Bi2Zn2Mn3In4Te8 [P-3m1] by r2SCAN+rVV10 → magnetic moment 0.00 μB/atom
Fe4AlGeSi4 [P4/mmm] by r2SCAN → magnetic moment 0.00 μB/atom
CaCu3Ge4O12 [Im-3] by r2SCAN+U → magnetic moment 0.15 μB/atom
Ti4CrZn3Ga8 [P4/mmm] by PBEsol (remark: the magnetic order is undecided) → magnetic moment 0.00 μB/atom
Sr2Mo3O5 [I4/mmm] by r2SCAN → magnetic moment 0.00 μB/atom
Ti2CrMn [Fm-3m] by r2SCAN → magnetic moment 0.68 μB/atom
Li2Ba4TiTcO6F6 [I4/mmm] by r2SCAN+rVV10 → magnetic moment 0.00 μB/atom
BaSr2Mn4Cd2As4 [I4/mmm] by r2SCAN → magnetic moment 0.00 μB/atom
NaV(SO4)F2 [P2_1/c] by r2SCAN+U (remark: the magnetic order is undecided) → magnetic moment 0.22 μB/atom
Y4AgGa3 [P2_1/m] by r2SCAN (remark: the magnetic order is undecided) → magnetic moment 0.19 μB/atom
Sc4As2S3 [R-3m] by r2SCAN+rVV10 → magnetic moment 0.00 μB/atom
hafnium sesquioxide [P4_2/nmc] by r2SCAN → magnetic moment 0.00 μB/atom
Au2SbSe3 [Pbcm] by r2SCAN+rVV10 → magnetic moment 0.00 μB/atom
InNb6Te3Se5 [P-6] by r2SCAN → magnetic moment 0.00 μB/atom
Cr2GeO5 [Cmcm] by r2SCAN+U → magnetic moment 0.00 μB/atom
PdTiO2 [R-3m] by r2SCAN+U → magnetic moment 0.00 μB/atom
Ni3Hg2S2 [R-3m] by r2SCAN → magnetic moment 0.00 μB/atom
(CH3Cl)2(Cl2) [C2/m] by rev-vdW-DF2 → magnetic moment 0.00 μB/atom
boron sulfide [I2_13] by r2SCAN → magnetic moment 0.00 μB/atom
ScGaSb2 [P-6m2] by r2SCAN+rVV10 → magnetic moment 0.00 μB/atom
rhodium vanadate [Cmmm] by r2SCAN → magnetic moment 0.03 μB/atom
Li3WO5H [P-1] by r2SCAN → magnetic moment 0.00 μB/atom
Al3TcO6 [P2/c] by r2SCAN → magnetic moment 0.00 μB/atom
Sc5Pd2Bi [I4/mcm] by r2SCAN → magnetic moment 0.00 μB/atom
Fe3O5 [C2/c] by r2SCAN+U → magnetic moment 0.50 μB/atom
Pd5Te4 [I4/m] by r2SCAN+rVV10 → magnetic moment 0.00 μB/atom
TaVGe2 [C2/m] by r2SCAN → magnetic moment 0.00 μB/atom
FeRu [P6_3/mmc] by r2SCAN → magnetic moment 0.00 μB/atom
Mg3SeS2 [Cc] by r2SCAN → magnetic moment 0.00 μB/atom
PtIn2GeS5 [P4/mmm] by r2SCAN+rVV10 → magnetic moment 0.00 μB/atom
Nb4Tc2O17 [P321] by r2SCAN → magnetic moment 0.00 μB/atom
Y2PtAl [Amm2] by r2SCAN → magnetic moment 0.00 μB/atom